Computed values

crystal; system; theory; remark; result
low-density a-InGaZnO₄ (ρ = 4.75 g/cm³); "O atom (bonded to 1 Ga and 2 Zn; 2.43 Å from the defect) at interstitial H (charge +1; as a hydroxyl; nearest metals Ga at 2.6 Å, In at 2.8 Å, Ga at 2.9 Å, Zn at 3.0 Å and Zn at 3.4 Å)"; DFT-r2SCAN; "not checked against measurements; a learned potential made the glass; without the cell's charged background, about 0.2 eV higher per unit of positive charge; with the core hole its sign may differ"; "initial-state O 1s core-level binding energy shift relative to the O average in the defect-free film -0.10 eV; initial-state O 1s core-level binding energy shift relative to the same atom in the defect-free structure 0.22 eV"
amorphous InGaZnO_x (In/Ga/Zn molar ratio 3/1/2); "O atom (of a hydroxyl; neighbours Ga at 1.89 Å (which has 4 O), In at 2.13 Å (5 O); H at 0.977 Å; 0.98 Å from the defect) at interstitial H (charge -1; as a hydroxyl; nearest metals Ga at 2.4 Å, In at 2.6 Å, In at 2.7 Å, Zn at 3.3 Å and In at 3.6 Å)"; DFT-r2SCAN; "not checked against measurements; a learned potential made the glass; it may ionize in a larger cell; metals trap two of the electrons, and in HSE06 such forms are almost never as stable as charge +1; without the cell's charged background, about 0.2 eV higher per unit of positive charge; with the core hole its sign may differ"; "initial-state O 1s core-level binding energy shift relative to the O average in the defect-free film 1.06 eV; initial-state O 1s core-level binding energy shift relative to the same atom in the defect-free structure 0.98 eV"
amorphous InGaZnO_x (In/Ga/Zn molar ratio 1/1/4); "O atom (bonded to 1 Ga and 3 Zn; 3.79 Å from the defect) at interstitial H (charge -1; as H on metal; nearest metals Zn at 1.7 Å, In at 1.9 Å, Zn at 2.5 Å, In at 2.9 Å and Zn at 3.2 Å)"; DFT-r2SCAN; "not checked against measurements; a learned potential made the glass; usually not the lowest form at this charge; without the cell's charged background, about 0.2 eV higher per unit of positive charge; with the core hole its sign may differ"; "initial-state O 1s core-level binding energy shift relative to the O average in the defect-free film 0.65 eV; initial-state O 1s core-level binding energy shift relative to the same atom in the defect-free structure 0.12 eV"
amorphous InGaZnO_x (In/Ga/Zn molar ratio 1/2/1); "O atom (bonded to 2 In and 2 Ga; 2.62 Å from the defect) at interstitial H (charge -1; as H on metal; nearest metals Zn at 1.6 Å, In at 1.9 Å, Ga at 2.8 Å, In at 2.9 Å and In at 2.9 Å)"; DFT-r2SCAN; "not checked against measurements; a learned potential made the glass; usually not the lowest form at this charge; without the cell's charged background, about 0.2 eV higher per unit of positive charge; with the core hole its sign may differ"; "initial-state O 1s core-level binding energy shift relative to the O average in the defect-free film -0.35 eV; initial-state O 1s core-level binding energy shift relative to the same atom in the defect-free structure -0.31 eV"
amorphous InGaZnO_x (In/Ga/Zn molar ratio 3/1/1); "O atom (bonded to 2 In and 1 Ga; 3.28 Å from the defect) at an O vacancy holding one H (charge -1; as H on metal; the missing O was bonded to 2 In and 2 Zn; nearest metals Ga at 1.6 Å, In at 1.6 Å, Zn at 2.1 Å, Ga at 3.2 Å and Zn at 3.4 Å)"; DFT-r2SCAN; "not checked against measurements; a learned potential made the glass; it may ionize in a larger cell; metals trap two of the electrons, and in HSE06 such forms are almost never as stable as charge +1; without the cell's charged background, about 0.2 eV higher per unit of positive charge; with the core hole its sign may differ"; "initial-state O 1s core-level binding energy shift relative to the O average in the defect-free film -0.23 eV; initial-state O 1s core-level binding energy shift relative to the same atom in the defect-free structure -0.20 eV"
amorphous indium zinc oxide with an atomic In:Zn ratio of 1:1; "O atom (bonded to 2 In and 1 Zn; 2.89 Å from the defect) at an O vacancy (charge +2; the missing O was bonded to 3 In and 1 Zn; nearest metals In at 2.1 Å, Zn at 2.5 Å, In at 2.6 Å, In at 2.6 Å and In at 3.5 Å)"; DFT-r2SCAN; "not checked against measurements; a learned potential made the glass; includes a lasting rearrangement of the glass; without the cell's charged background, about 0.2 eV higher per unit of positive charge; with the core hole its sign may differ"; "initial-state O 1s core-level binding energy shift relative to the O average in the defect-free film -0.62 eV; initial-state O 1s core-level binding energy shift relative to the same atom in the defect-free structure -0.14 eV"
amorphous InGaZnO_x (In/Ga/Zn molar ratio 10/1/1); "O atom (bonded to 3 In and 1 Ga; 3.40 Å from the defect) at interstitial H (charge -1; as H on metal; nearest metals In at 1.8 Å, In at 2.1 Å, In at 2.9 Å, In at 2.9 Å and In at 3.2 Å)"; DFT-r2SCAN; "not checked against measurements; a learned potential made the glass; usually not the lowest form at this charge; without the cell's charged background, about 0.2 eV higher per unit of positive charge; with the core hole its sign may differ"; "initial-state O 1s core-level binding energy shift relative to the O average in the defect-free film -0.02 eV; initial-state O 1s core-level binding energy shift relative to the same atom in the defect-free structure -0.07 eV"
amorphous InGaZnO_x (In/Ga/Zn molar ratio 2/1/1); "O atom (bonded to 3 In and 1 Zn; 2.50 Å from the defect) at interstitial H (charge -1; as H on metal; nearest metals In at 1.8 Å, Zn at 2.0 Å, In at 2.8 Å, In at 2.9 Å and Ga at 2.9 Å)"; DFT-r2SCAN; "not checked against measurements; a learned potential made the glass; usually not the lowest form at this charge; without the cell's charged background, about 0.2 eV higher per unit of positive charge; with the core hole its sign may differ"; "initial-state O 1s core-level binding energy shift relative to the O average in the defect-free film -0.42 eV; initial-state O 1s core-level binding energy shift relative to the same atom in the defect-free structure -0.08 eV"
amorphous In-Ga oxide (In:Ga = 1:1); "O atom (bonded to 2 In and 2 Ga; 3.50 Å from the defect) at interstitial H (charge -1; as a hydroxyl; nearest metals Ga at 2.5 Å, Ga at 2.5 Å, Ga at 2.5 Å, In at 2.5 Å and Ga at 3.1 Å)"; DFT-r2SCAN; "not checked against measurements; a learned potential made the glass; metals trap two of the electrons, and in HSE06 such forms are almost never as stable as charge +1; includes a lasting rearrangement of the glass; without the cell's charged background, about 0.2 eV higher per unit of positive charge; with the core hole its sign may differ"; "initial-state O 1s core-level binding energy shift relative to the O average in the defect-free film -0.39 eV; initial-state O 1s core-level binding energy shift relative to the same atom in the defect-free structure -0.12 eV"
non-crystalline In₂O₃; "O atom (bonded to 4 In; 2.72 Å from the defect) at interstitial H (charge -1; as H on metal; nearest metals In at 1.9 Å, In at 2.0 Å, In at 2.9 Å, In at 3.0 Å and In at 3.2 Å)"; DFT-r2SCAN; "not checked against measurements; a learned potential made the glass; usually not the lowest form at this charge; without the cell's charged background, about 0.2 eV higher per unit of positive charge; with the core hole its sign may differ"; "initial-state O 1s core-level binding energy shift relative to the O average in the defect-free film -0.06 eV; initial-state O 1s core-level binding energy shift relative to the same atom in the defect-free structure -0.09 eV"
amorphous In-Zn oxide (In:Zn = 1:3); "O atom (bonded to 1 In and 3 Zn; 3.41 Å from the defect) at an O vacancy (charge +2; the missing O was bonded to 4 Zn; nearest metals Zn at 2.4 Å, Zn at 2.5 Å, Zn at 2.6 Å, Zn at 2.6 Å and Zn at 3.3 Å)"; DFT-r2SCAN; "not checked against measurements; a learned potential made the glass; includes a lasting rearrangement of the glass; without the cell's charged background, about 0.2 eV higher per unit of positive charge; with the core hole its sign may differ"; "initial-state O 1s core-level binding energy shift relative to the O average in the defect-free film 0.20 eV; initial-state O 1s core-level binding energy shift relative to the same atom in the defect-free structure 0.03 eV"
amorphous In-Ga-Zn oxide (In:Ga:Zn = 1:1:2); "O atom (bonded to 2 In, 1 Ga and 1 Zn; 3.72 Å from the defect) at interstitial H (charge +1; as a hydroxyl; nearest metals Zn at 2.3 Å, In at 2.5 Å, Zn at 2.6 Å, In at 2.7 Å and Zn at 3.2 Å)"; DFT-r2SCAN; "not checked against measurements; a learned potential made the glass; without the cell's charged background, about 0.2 eV higher per unit of positive charge; with the core hole its sign may differ"; "initial-state O 1s core-level binding energy shift relative to the O average in the defect-free film 0.00 eV; initial-state O 1s core-level binding energy shift relative to the same atom in the defect-free structure -0.24 eV"
amorphous InGaZnO_x (In/Ga/Zn molar ratio 1/3/2); "O atom (bonded to 1 In and 2 Ga; 2.91 Å from the defect) at an O vacancy holding two H (charge +2; as one H on metal and a hydroxyl; the missing O was bonded to 2 Ga and 1 Zn; nearest metals Ga at 1.9 Å, Ga at 2.0 Å, Zn at 2.9 Å, Ga at 3.3 Å and Ga at 3.3 Å)"; DFT-r2SCAN; "not checked against measurements; a learned potential made the glass; without the cell's charged background, about 0.2 eV higher per unit of positive charge; with the core hole its sign may differ"; "initial-state O 1s core-level binding energy shift relative to the O average in the defect-free film 0.34 eV; initial-state O 1s core-level binding energy shift relative to the same atom in the defect-free structure 0.16 eV"
amorphous indium gallium oxide with an atomic In:Ga ratio of 3:1; "O atom (bonded to 3 In and 1 Ga; to 2 In and 1 Ga without the defect; 3.61 Å from the defect) at interstitial H (charge -1; as H on metal; nearest metals In at 1.7 Å, Ga at 2.3 Å, In at 3.0 Å, Ga at 3.2 Å and Ga at 3.2 Å)"; DFT-r2SCAN; "not checked against measurements; a learned potential made the glass; the structure isn't a minimum in HSE06; usually not the lowest form at this charge; includes a lasting rearrangement of the glass; without the cell's charged background, about 0.2 eV higher per unit of positive charge; with the core hole its sign may differ"; "initial-state O 1s core-level binding energy shift relative to the O average in the defect-free film -0.04 eV; initial-state O 1s core-level binding energy shift relative to the same atom in the defect-free structure 0.21 eV"
amorphous InGaZnO_x (In/Ga/Zn molar ratio 4/2/3); "O atom (bonded to 1 In, 1 Ga and 1 Zn; to 2 In, 1 Ga and 1 Zn without the defect; 3.30 Å from the defect) at interstitial H (charge -1; as a hydroxyl; nearest metals In at 2.6 Å, In at 2.7 Å, In at 2.8 Å, In at 2.8 Å and Zn at 3.1 Å)"; DFT-r2SCAN; "not checked against measurements; a learned potential made the glass; it may ionize in a larger cell; metals trap two of the electrons, and in HSE06 such forms are almost never as stable as charge +1; includes a lasting rearrangement of the glass; without the cell's charged background, about 0.2 eV higher per unit of positive charge; with the core hole its sign may differ"; "initial-state O 1s core-level binding energy shift relative to the O average in the defect-free film -0.27 eV; initial-state O 1s core-level binding energy shift relative to the same atom in the defect-free structure -0.72 eV"
amorphous indium zinc oxide with an atomic In:Zn ratio of 1:2; "O atom (bonded to 1 In and 3 Zn; 3.59 Å from the defect) at interstitial H (charge -1; as H on metal; nearest metals Zn at 1.5 Å, In at 2.2 Å, Zn at 2.5 Å, In at 2.6 Å and Zn at 2.8 Å)"; DFT-r2SCAN; "not checked against measurements; a learned potential made the glass; usually not the lowest form at this charge; includes a lasting rearrangement of the glass; without the cell's charged background, about 0.2 eV higher per unit of positive charge; with the core hole its sign may differ"; "initial-state O 1s core-level binding energy shift relative to the O average in the defect-free film 0.34 eV; initial-state O 1s core-level binding energy shift relative to the same atom in the defect-free structure -0.02 eV"
amorphous gallium zinc oxide with an atomic Ga:Zn ratio of 5:1; "O atom (bonded to 2 Ga and 1 Zn; 2.77 Å from the defect) at an O vacancy (charge +2; the missing O was bonded to 3 Ga; nearest metals Ga at 2.3 Å, Ga at 2.3 Å, Ga at 2.6 Å, Ga at 2.8 Å and Ga at 3.5 Å)"; DFT-r2SCAN; "not checked against measurements; a learned potential made the glass; without the cell's charged background, about 0.2 eV higher per unit of positive charge; with the core hole its sign may differ"; "initial-state O 1s core-level binding energy shift relative to the O average in the defect-free film -0.18 eV; initial-state O 1s core-level binding energy shift relative to the same atom in the defect-free structure -0.07 eV"
amorphous indium gallium oxide with an atomic In:Ga ratio of 1:2; "O atom (bonded to 3 In; to 2 In and 1 Ga without the defect; 1.81 Å from the defect) at an O vacancy (charge +2; the missing O was bonded to 4 In; nearest metals In at 2.0 Å, In at 2.2 Å, In at 2.5 Å, Ga at 3.2 Å and In at 3.5 Å)"; DFT-r2SCAN; "not checked against measurements; a learned potential made the glass; includes a lasting rearrangement of the glass; without the cell's charged background, about 0.2 eV higher per unit of positive charge; with the core hole its sign may differ"; "initial-state O 1s core-level binding energy shift relative to the O average in the defect-free film 0.06 eV; initial-state O 1s core-level binding energy shift relative to the same atom in the defect-free structure 0.05 eV"
amorphous InGaZnO_x (In/Ga/Zn molar ratio 2/3/1); "O atom (neighbours Ga at 1.84 Å (which has 4 O), In at 2.04 Å (6 O), In at 2.13 Å (6 O); 2.95 Å from the defect) at an O vacancy holding one H (charge +1; as H on metal; the missing O was bonded to 1 In and 2 Ga; nearest metals Ga at 1.8 Å, In at 2.2 Å, Ga at 2.9 Å, Ga at 3.4 Å and Ga at 3.6 Å)"; DFT-r2SCAN; "not checked against measurements; a learned potential made the glass; includes a lasting rearrangement of the glass; without the cell's charged background, about 0.2 eV higher per unit of positive charge; with the core hole its sign may differ"; "initial-state O 1s core-level binding energy shift relative to the O average in the defect-free film -0.40 eV; initial-state O 1s core-level binding energy shift relative to the same atom in the defect-free structure -0.35 eV"
amorphous Al₂O₃ film on amorphous InGa₃Zn₂O₈; model's only O atom bonded to two Al, one Ga and one In in the amorphous Al2O3 in a stack; PBEsol on HSE06 geometries; "atoms' shifts narrowly missed their lab check; one small model of the interface; includes this model's interface dipole"; O 1s ΔBE (initial state) vs. the a-InGa₃Zn₂O₈ interior average -0.31 eV
amorphous InGaZnO_x (In/Ga/Zn molar ratio 3/2/1); interstitial H (charge +1); DFT-r2SCAN; "not checked against measurements; a learned potential made the glass; without the cell's charged background, about 0.2 eV higher per unit of positive charge; with the core hole its sign may differ; some sites include a lasting rearrangement of the glass"; "initial-state O 1s core-level shift (CLS) in binding energy versus the same atoms in the pristine host, averaged first over non-OH O within a 4 Å radius of the defect and then over 8 defect sites 0.10 eV; initial-state O 1s core-electron binding energy shift (ΔCEBE) from the same atoms in the defect-free host, averaged over non-hydroxyl O within 4 Å of the defect, minimum of 8 sites sampled -0.10 eV; initial-state O 1s core-level shift (CLS) in binding energy, averaged over non-OH O within a 4 Å radius of the defect versus the same atoms in the pristine host, highest among 8 defect sites 0.16 eV"